When the (021) surface of B3O3N [Cm] is calculated with r2SCAN meta-GGA, the surface energy per unit area is 1.02 J/m2.
We ran r2SCAN meta-GGA on a (10-14)-oriented surface of NaAlGe3O8 [No. 166] and found that its surface energy per unit area is 0.94 J/m2.
When the (010) surface of BiNbReO6 [Pc] is calculated with r2SCAN meta-GGA (remark: perhaps lowered by a distortion), the surface energy per unit area is 0.76 J/m2.
We ran r2SCAN meta-GGA on the (10-10) surface of ScTaN2 [P63/mmc] and found that its surface energy per unit area is 2.42 J/m2.
We ran r2SCAN meta-GGA on a (001)-oriented surface of CaBe(CO3)2 [No. 20] and found that its surface energy per unit area is 0.61 J/m2.
When the (10-13) surface of ZrTiVMn3 [P63mc] (no spin) is calculated with DFT (PBEsol), the surface energy per unit area is 2.90 J/m2.
We ran r2SCAN meta-GGA on the (211) surface of Hf2TaFe8Al [P-4m2] and found that its surface energy per unit area is 2.56 J/m2.
When the (001) surface of CaCr2S4 [Pnma] is calculated with r2SCAN meta-GGA, the surface energy per unit area is 0.95 J/m2.
We ran r2SCAN+rVV10 on a (010)-oriented surface of AlOBr [No. 29] and found that its surface energy per unit area is 0.11 J/m2.
When a (001)-oriented surface of VCoAl2 [No. 123] is calculated with r2SCAN meta-GGA, the surface energy per unit area is 2.29 J/m2.
When a (10-11)-oriented surface of Hf2ZrNi9 [No. 166] (spin polarisation off) is calculated with r2SCAN meta-GGA, the surface energy per unit area is 2.50 J/m2.
We ran r2SCAN+rVV10 on a (101)-oriented surface of LiBaCuGeSe4 [No. 82] (remark: perhaps lowered by a distortion) and found that its surface energy per unit area is 0.58 J/m2.
We ran r2SCAN+rVV10 on a (110)-oriented surface of CoMn2Br6 [No. 58] and found that its surface energy per unit area is 0.25 J/m2.
When the (112) surface of Zr3GeO8 [I-42m] is calculated with r2SCAN meta-GGA, the surface energy per unit area is 1.53 J/m2.
When a (02-21)-oriented surface of FeCoAl3 [No. 156] is calculated with r2SCAN meta-GGA, the surface energy per unit area is 1.78 J/m2.
We ran r2SCAN meta-GGA on a (11-26)-oriented surface of AgInS2 [No. 166] and found that its surface energy per unit area is 0.43 J/m2.